r²SCAN+U fit to orders run on rhombohedral nickel trifluoride (NiF3) [R-3], transition: Curie finished: Curie-Weiss temperature by the fit to orders = 98 K, magnon bandwidth by the fit to orders = 38 meV, spin-wave stiffness by the fit to orders = 141 meV Å²
DFT (PBEsol) run on monoclinic Ti2TcCoB2 [P2_1/m] finished: formation energy = -0.67 eV/atom
DFT (r2SCAN) run on tetragonal CsMnVSe4 [I-4] finished: density = 4.15 g/cm³, cohesive energy = 3.69 eV/atom
r²SCAN+rVV10 run on CsFePO4 [Pnma] finished: largest atomic moment = 3.23 μB, magnetisation = 0.00 T, lead of parallel spins over the best other order = -8 meV per magnetic atom
DFT (r2SCAN) run on rhombohedral Sr7Mn2O10 [R-3m] finished: magnetic moment = 0.00 μB/atom
DFT (r2SCAN) run on orthorhombic ScMnP [Pnma] finished: largest atomic moment = 3.23 μB, magnetisation = 0.76 T, size of the spin polarisation at Fermi level = 87 %, lead of parallel spins over the best other order = 17 meV per magnetic atom
DFT (r2SCAN) run on rhombohedral Na5Mo3S8 [R3m] finished: magnetic moment = 0.00 μB/atom
DFT (r2SCAN) run on tetragonal Li3GaB2O6 [I-42d] finished: density = 3.46 g/cm³, energy above competing phases = 57 meV/atom, cohesive energy = 5.47 eV/atom
r²SCAN+U run on Ba2LaUO6 [Fm-3m] finished: computed band gap = 2.82 eV
DFT (r2SCAN) run on CsBa2NpO6 [Pc], no spin finished: formation energy = -2.84 eV/atom
DFT (PBE) run on trigonal EuIn2 [P-3m1] finished: formation energy = -0.48 eV/atom
DFT (r2SCAN) run on hexagonal Zr3Mo2Ge3B [P6_3/mcm] finished: formation energy = -0.69 eV/atom
DFT (r2SCAN) run on tetragonal BaLaNiRuO6 [I-4] finished: largest atomic moment = 1.63 μB, magnetisation = 0.00 T, lead of parallel spins over the best other order = -11 meV per magnetic atom
r²SCAN+rVV10 run on orthorhombic Co2RhSe4 [Imma] finished: volume = 18.5 Å³/atom
hybrid DFT (HSE06) run on KBe2H5 [C2/c] finished: computed least direct gap = 6.59 eV, density = 1.16 g/cm³, energy above competing phases = -5 meV/atom
G₀W₀@HSE06 run on trigonal K2PtC2 [P-3m1] finished: least direct gap by G0W0 from HSE06 = 2.59 eV, excess of the least direct gap over the band gap by G0W0 from HSE06 = 0.08 eV